First-principles data

At the HSE06 on r2SCAN geometries level, an In atom (bonded to 5 O; to 6 O without the defect; 2.15 Å from the defect) at an O vacancy (charge +2; the missing O was bonded to 3 In and 1 Ga; nearest metals In at 2.2 Å, Ga at 2.4 Å, In at 2.4 Å, In at 2.6 Å and Ga at 3.4 Å) in amorphous form of InGaZnO4 (remark: such values missed their lab check, which had only other elements; a learned potential made the glass) shows a C_Q(¹¹⁵In) of 248 MHz.
At the BEEF-vdW on rev-vdW-DF2 geometries level, an ordered monolayer of the silanetriol C12H25F3O3Si (O-H* + R-Si(OH)3 → O-Si(OH)2R* + H2O, R = 12,12,12-trifluorododecyl) on α-cristobalite SiO2(101) with 4.9 single silanols per nm² (2.45 molecules per nm², 1 per cell) (remark: not checked against measurements; the silanes aren't cross-linked) shows an average reaction energy per adsorbate (uncoated surface and gas as reference, negative = favourable) of -1.51 eV.
According to r2SCAN+rVV10, a C atom (bonded to 3 H and Pt, and to Ru of the surface; one of 2 alike) of intact adsorbed Pt(MeCp)Me3 on bare Ru(0001) (coverage 0.99 per nm²) (remark: partly dissociated, with a bond stretched by over 18%; at best metastable, as a reacted form is lower) has a distance from C to its nearest bonded H neighbour of 1.09 Å, a longest C–H bond length of 1.17 Å, an interatomic distance between bonded C and Pt atoms of 2.10 Å, an adsorbate–surface C–Ru bond length of 2.42 Å and a z coordinate relative to the highest non-hydrogen atom of the slab without adsorbate of 2.4 Å.
At the DD-r2SCAN level, a nickel dopant on a hafnium site in baddeleyite-type hafnium oxide (μ_tot(q = +2) = 2 μB, μ_tot(q = +1) = 1 μB) (remark: the same atoms are lower as another defect; the host also self-traps holes; such values missed their lab check) shows a vertical photoionization energy for hole emission from charge state +2 of 1.93 eV.